We ran r2SCAN on a (111) slab of Mo₂Ni₂₁B₆ (Fm3̄m) and found that its specific surface energy is 2.3 J/m².
We ran r2SCAN+rVV10 on the (100) surface of Ba2AuO3 (Cmcm) and found that its specific surface energy is 0.7 J/m².
When a (001) slab of ThPS (P4/nmm) is calculated with r2SCAN+rVV10, the specific surface energy is 0.7 J/m².
We ran r2SCAN on a (114̄) slab of ordered Ge₀.₇₅Si₁.₂₅B₅ (P1) and found that its specific surface energy is 2.3 J/m².